First-principles data

Formula & System & Theory & Remark & Result \\
\hline
clean TiN(100) & reaction MoO2Cl2 → MoO2Cl* + Cl* at a full inhibitor layer of 1,2-ethanedithiol (bound by ethanedithiol → C2H5S2* + ½ H2; 3.4 per nm²), 1.78 nm² cell, gas at 10 Pa & transition-state theory on rev-vdW-DF2//r²SCAN+rVV10 & not checked against measurements; from a constrained structure, not a true saddle; the inhibitors move aside, over an unknown barrier; the reference layer relaxed to a lower form; with estimated vibrations & lg(k/s⁻¹) for the reaction starting from the adsorbed state, 400 °C 6.3 \\
bare Ru(0001) slab & reaction CoCp(CO)2 → Co(C5H5)(CO)* + CO* (CoCp(CO)2 = dicarbonyl(cyclopentadienyl)cobalt) at a full inhibitor layer of acetic acid (bound by AcOH → C2H3O2* + ½ H2; 7.6 per nm²), 1.57 nm² cell, gas at 10 Pa & transition-state theory on optB88-vdW//r²SCAN+rVV10 & not checked against measurements; from a constrained structure, not a true saddle; its electronic state is in doubt; the inhibitors move aside, over an unknown barrier; with estimated vibrations & lg(k/s⁻¹) for the reaction starting from the adsorbed state, 250 °C -52.4 \\
bare Cu(111) slab & bis(ethylcyclopentadienyl)ruthenium adsorbed on a full inhibitor layer of 1,2,4-triazole (bound by triazole → C2H2N3* + ½ H2; 5.4 per nm²), 1.48 nm² cell & optB88-vdW//r²SCAN+rVV10 & not checked against measurements & adsorption energy for molecular (undissociated) adsorption, negative if favorable -1.09 eV \\
bare W(110) & reaction [C5H14NSi]* + Si(OH)(OtBu)3 → OH* + [C5H14NSi]Si(OtBu)3* (Si(OH)(OtBu)3 = tris(tert-butoxy)(hydroxy)silane) at a full inhibitor layer of (dimethylamino)trimethylsilane (bound by SiMe3(NMe2) → SiC5H14N* + ½ H2; 2.0 per nm²), less one molecule per cell,, 1.48 nm² cell, gas at 10 Pa & transition-state theory on rev-vdW-DF2//r²SCAN+rVV10 & not checked against measurements; from a constrained structure, not a true saddle; the final products' energy is unknown; with estimated vibrations & base-10 logarithm of the per-site net rate in s⁻¹ at 150 °C, assuming no competing reactions -32.7; base-10 logarithm of the per-site net rate in s⁻¹ at 250 °C, assuming no competing reactions -27.3; base-10 logarithm of the per-site net rate in s⁻¹ at 350 °C, assuming no competing reactions -23.6 \\
amorphous HfO$_{2}$ surface with an OH density of 6.7 nm⁻² & reaction O-H* + Mo(NMe2)4 → O-Mo(NMe2)3* + HNMe2 (Mo(NMe2)4 = tetrakis(dimethylamido)molybdenum), 1.19 nm² cell, gas at 10 Pa & transition-state theory on optB88-vdW//r²SCAN+rVV10 & r2SCAN+rVV10 missed its lab check on sticking probabilities; a spin crossing wasn't calculated; a structure isn't fully relaxed; its electronic state is in doubt; one patch of a glass that a learned potential made; the path was followed in a higher electronic state & activation energy for reaction out of the adsorbed state from the Arrhenius equation at 250 °C 0.11 eV; lg(k/s⁻¹) for the reaction starting from the adsorbed state, 250 °C 12.2 \\
β-Si3N4(0001) with 6.0 OH and 6.0 NH per nm², carrying the product of O-H* + Mo(NtBu)2(NMe2)2 → O-Mo(NtBu)2(NMe2)* + HNMe2 & reaction Mo(NtBu)2(NMe2)* + H2 → MoH(NtBu)(NHtBu)(NMe2)*, 1.50 nm² cell, gas at 10 Pa & transition-state theory on ωB97M-V//r²SCAN+rVV10 & not checked against measurements; a lower path may exist; the precursor's own reaction is doubtful; the slab has a lower form; with estimated vibrations & lg(k/s⁻¹) for the reaction starting from the adsorbed state, 250 °C -5.8 \\
methylated amorphous SiO$_{2}$ as a model for SiOCH, with 2.8 Si–CH$_{3}$ nm⁻² and 1.4 OH nm⁻² & (1,3-cyclohexadiene)(methylcyclopentadienyl)iridium adsorbed on a full inhibitor layer of (dimethylamino)trimethylsilane (bound by SiMe3(NMe2) + H* → SiC3H9* + C2H7N; 0.7 per nm²), 1.45 nm² cell, gas at 10 Pa & transition-state theory on ωB97M-V//r²SCAN+rVV10 & not checked against measurements; one patch of a glass that a learned potential made; the slab may have a lower form; with estimated vibrations & log10 θ$_{mol}$,eq (fractional, non-reactive) at 250 °C -8.0 \\
amorphous MoO3 with 4.1 OH per nm² (a model of molybdenum's native oxide) & reaction O-H* + HfCl4 → O-HfCl3* + HCl at a full inhibitor layer of pyridine (bound by pyridine → C5H4N* + H*; 2.0 per nm²), less one molecule per cell,, 1.46 nm² cell & HSE06-D3(BJ)//r²SCAN+rVV10 & not checked against measurements; a structure isn't fully relaxed; one patch of a glass that a learned potential made & reaction energy before product desorption, relative to the separated reactants -1.01 eV \\